First-principles data

formula & system & method & remark & result \\
\hline
polar Pca2₁ phase of HfO$_2$ with 6.25 cat.% Sn & one Hf$_{30}$Sn$_2$O$_{64}$ quasi-random supercell as a single-domain (001) film, equibiaxial strain of 0%, Voigt axes set with 1 on the long axis and 3 on the polarization vector counted from the fluorite structure & r2SCAN+rVV10 & not checked against measurements & piezoelectric tensor component e$_{33}$ -1.61 C m⁻²; piezoelectric tensor component e$_{31}$ -2.00 C m⁻²; piezoelectric tensor component e$_{32}$ -1.56 C m⁻²; piezoelectric tensor component e$_{15}$ -0.32 C m⁻²; piezoelectric tensor component e$_{24}$ 0.55 C m⁻² \\
Pca2₁ Hf$_{0.25}$Zr$_{0.75}$O$_2$ with 3.12% Mg on cation sites, compensated by vacancies on 1.56% of O sites & zero external stress, one Zr$_{24}$Hf$_7$MgO$_{63}$ SQS supercell, one domain, index 1 for the long axis and 3 for the polar axis, pointing along P relative to fluorite & PBEsol & not checked against measurements & piezoelectric tensor component e$_{33}$ -1.34 C m⁻²; piezoelectric tensor component e$_{31}$ -1.38 C m⁻²; piezoelectric tensor component e$_{32}$ -1.63 C m⁻²; piezoelectric tensor component e$_{15}$ -0.23 C m⁻²; piezoelectric tensor component e$_{24}$ 0.73 C m⁻² \\
Ca/Ta co-substituted Pca2₁ Hf$_{0.5}$Zr$_{0.5}$O$_2$ (Ca on 3.12% of cation sites, Ta on 6.25% of cation sites) & zero external stress, one Zr$_{15}$Hf$_{14}$Ta$_2$CaO$_{64}$ SQS supercell, one domain, index 1 for the long axis and 3 for the polar axis, pointing along P relative to fluorite & HSE06 & not checked against measurements & piezoelectric tensor component e$_{33}$ -1.31 C m⁻²; piezoelectric tensor component e$_{31}$ -2.04 C m⁻²; piezoelectric tensor component e$_{32}$ -1.59 C m⁻²; piezoelectric tensor component e$_{15}$ -0.30 C m⁻²; piezoelectric tensor component e$_{24}$ 0.64 C m⁻² \\
Sc/V co-substituted Pca2₁ HfO$_2$ (Sc on 3.12% of cation sites, V on 3.12% of cation sites) & zero external stress, one Hf$_{30}$ScVO$_{64}$ SQS supercell, one domain, index 1 for the long axis and 3 for the polar axis, pointing along P relative to fluorite & LDA & not checked against measurements & piezoelectric tensor component e$_{33}$ -2.22 C m⁻²; piezoelectric tensor component e$_{31}$ -2.83 C m⁻²; piezoelectric tensor component e$_{32}$ -2.30 C m⁻²; piezoelectric tensor component e$_{15}$ -0.47 C m⁻²; piezoelectric tensor component e$_{24}$ 0.46 C m⁻² \\
Sc/W co-substituted Pca2₁ ZrO$_2$ (Sc on 6.25% of cation sites, W on 3.12% of cation sites) & zero external stress, one Zr$_{29}$Sc$_2$WO$_{64}$ SQS supercell, one domain, index 1 for the long axis and 3 for the polar axis, pointing along P relative to fluorite & HSE06 & not checked against measurements & piezoelectric tensor component e$_{33}$ -1.67 C m⁻²; piezoelectric tensor component e$_{31}$ -2.66 C m⁻²; piezoelectric tensor component e$_{32}$ -2.02 C m⁻²; piezoelectric tensor component e$_{15}$ -0.41 C m⁻²; piezoelectric tensor component e$_{24}$ 0.59 C m⁻² \\
polar orthorhombic (Pca21) ZrO2 with La on 3.12% of the cation sites and H on 1.56% of the anion sites & stress-free, one quasi-random Zr31LaO63H cell, single domain, axis 1 the long one and 3 along the polarization as counted from fluorite & r2SCAN+rVV10 & not checked against measurements & piezoelectric tensor component e$_{33}$ -1.66 C m⁻²; piezoelectric tensor component e$_{31}$ -1.69 C m⁻²; piezoelectric tensor component e$_{32}$ -1.86 C m⁻²; piezoelectric tensor component e$_{15}$ -0.26 C m⁻²; piezoelectric tensor component e$_{24}$ 0.68 C m⁻² \\
wurtzite GaN with 16.7% Be and 16.7% Hf on the cation sublattice & stress-free, Ga$_{32}$Be$_8$Hf$_8$N$_{48}$ SQS supercell, one configuration, monodomain & HSE06 & not checked against measurements & piezoelectric tensor component e$_{33}$ 1.91 C m⁻²; piezoelectric tensor component e$_{31}$ -0.46 C m⁻²; piezoelectric tensor component e$_{15}$ -0.15 C m⁻²; effective piezoelectric stress coefficient e$_{31}$,f of a clamped film -1.28 C m⁻² \\
wurtzite ZnS with Mg on 16.7% of the cation sites & stress-free, one quasi-random Zn40Mg8S48 cell, single domain & LDA & not checked against measurements & piezoelectric tensor component e$_{33}$ 0.29 C m⁻²; piezoelectric tensor component e$_{31}$ -0.20 C m⁻²; piezoelectric tensor component e$_{15}$ -0.14 C m⁻²; effective piezoelectric stress coefficient e$_{31}$,f of a clamped film -0.30 C m⁻² \\